Simulation summary

Crystal	Symmetry	System	Functional	Remark	Valence band maximum below the vacuum level [eV]
lithium thallium chloride Li₂TlCl₃	Immm	(010) surface plane, 7.7 Å slab	DFT-HSE06	-	7.0
palladium tetrafluoride (PdF₄)	Fdd2	(100) surface plane, 13.8 Å slab	r2SCAN-L	-	8.6
gallium monoxide (GaO)	Immm	(010) surface plane, 9.9 Å slab	DFT-r2SCAN	-	5.5
indium tin selenide InSnSe₃	P3̄1m	2D sheet, 2L	PBEsol+D3(BJ)	-	5.5
TlGeSbBr₆	P312	(112̄0) surface plane, 14.3 Å slab	DFT-r2SCAN	-	6.3
BeCd3Te4	I-42m	(100) surface, 9.4 Å film	DFT-PBEsol	-	5.4
Sb₂SeTe₂	P2/m	2D sheet, 2L	rVV10	-	5.1
Ga₂AlNP₂	I4̄m2	(100) surface plane, 3.6 Å slab	SOGGA	-	5.2
Mg₃S₂Se	Immm	(010) surface plane, 7.9 Å slab	TASK	-	5.1
indium monoselenide (InSe)	-	2D sheet	DFT-r2SCAN	-	6.2
ordered CdS₀.₇₅Te₀.₂₅	Cm	(010) surface plane, 6.4 Å slab	BLYP	-	5.5
CoSb₂O₃Br₂	P1̄	2D sheet, 2L	r2SCAN+rVV10	not the ground state	5.8
lithium palladium iodide Li₂PdI₆	P3̄1m	2D sheet, thickness 1 layer	SCAN	-	6.4
MgHg2S3	Imm2	(010) surface, 12.3 Å film	DFT-HSE06	-	6.6
barium scandium gold selenide BaScAuSe₃	P2₁/m	(010) surface plane, 10.2 Å slab	DFT-PBEsol	-	4.9
indium manganese iodide InMnI₃	C2/m	(110) surface plane, 8.5 Å slab	BEEF-vdW	not the ground state	6.0
CdPSe₂S	C2/m	2D sheet, 2L	r2SCAN+D3(BJ)	-	6.0
LiMgCl2Br	P21/m	(010) surface, 11.3 Å film	mBEEF	-	7.7
CuHfNS	R-3m	(11-20) surface, 7.2 Å film	r2SCAN+D3(BJ)-ATM	-	5.3
BaSI	C2/m	(010) surface plane, 6.4 Å slab	DFT-HSE06	-	5.3
cerium iridium antimonide CeIrSb	Pnma	(010) surface plane, 6.8 Å slab	DFT-PBEsol	-	3.6
ZrSn₂S₂Se₄	Cm	2D sheet, 2L	HLE17	doubtful	7.7
ordered Ga₀.₄Al₀.₆As₀.₂Sb₀.₈	Cm	(010) surface plane, 8.6 Å slab	DFT (LDA)	-	5.0
InAlPAs	Pmm2	(010) surface, 10.2 Å film	DFT-PBEsol	-	5.1
MgCdSSe	Pm	(010) surface, 14.6 Å film	DFT (LDA)	-	6.1
ordered Ga₀.₈Al₀.₂As	Cm	(010) surface plane, 8.1 Å slab	HSE06@PBE	-	5.4
Zn₃S₂Te	P3m1	(112̄0) surface plane, 4.0 Å slab	DFT-r2SCAN	-	6.1
Mg2AgInSe4	Cm	(010) surface, 6.4 Å film	r2SCAN+rVV10	-	5.4
MgCd2STe2	Cm	(010) surface, 11.0 Å film	DFT-PBEsol	-	5.7
potassium lithium oxide KLiO	Cmce	(010) surface plane, 9.5 Å slab	GAM	-	3.9
ordered Cd₀.₆Hg₀.₄Te	Imm2	(100) surface plane, 4.6 Å slab	PBEsol+D3	-	5.3
ordered W₀.₅Mo₀.₅SSe	Pmc2₁	2D sheet, 2L	rev-vdW-DF2	-	5.4